{"formula": "SiO2-ZrO2-MgO-TiO2 glass (molar ratio 65:25:5:5)", "xc": "r2SCAN meta-GGA", "remark": "a learned potential made the glass", "DC dielectric constant": 7.89}
{"formula": "Al2O3-HfO2-TiO2-MgO glass (molar ratio 29.9:27.3:23.4:19.5)", "xc": "r²SCAN+rVV10", "remark": "a learned potential made the glass", "density [g/cc]": 5.047, "tensile modulus [GPa]": 150, "mean cation coordination number": 5.33, "average distance between bonded atoms [Å]": 1.952, "formation energy [eV atom⁻¹]": -3.33}
{"formula": "SiO2-MgO-Al2O3 glass (molar ratio 61.3:31.2:7.5)", "xc": "HSE06 hybrid DFT", "remark": "a learned potential made the glass", "theoretical bandgap with tail states [eV]": 5.45}
{"formula": "amorphous Ti74Hf19Ba7 oxide", "xc": "r²SCAN with HSE06's shift", "remark": "a learned potential made the glass", "theoretical optical gap E_opt from Tauc extrapolation [eV]": 4.15, "refractive index at 633 nm": 2.302}
{"formula": "Sb55Se38Ge7 glass", "xc": "r²SCAN with HSE06's shift", "remark": "a learned potential made the glass; this method failed a lab check: Tauc gap, between like materials", "theoretical optical gap E_opt from Tauc extrapolation [eV]": 0.539}
{"formula": "Al2O3-HfO2-La2O3 glass (molar ratio 27.9:52.9:19.1)", "xc": "r²SCAN with HSE06's shift", "remark": "a learned potential made the glass", "theoretical optical gap E_opt from Tauc extrapolation [eV]": 5.73, "refractive index at 633 nm": 1.936}
{"formula": "La2O3-Y2O3 glass (molar ratio 50:50)", "xc": "r2SCAN meta-GGA", "remark": "a learned potential made the glass", "DC dielectric constant": 21.9}
{"formula": "Al2O3-SiO2-TeO2 glass (molar ratio 11.7:11.2:77.1)", "xc": "r2SCAN meta-GGA", "remark": "a learned potential made the glass", "DC dielectric constant": 14.7}